HNEt2 adsorbed on bare NiSi(010), in the setting Pnma, whose b is the shortest axis, molecular adsorption, coverage 0.89 nm⁻² by rev-vdW-DF2 (remark: may include a relaxation of the slab itself; the thin slab distorts; the surface is metastable, as it has a lower form) => shortest bond from adsorbate N to surface Si 1.98 Å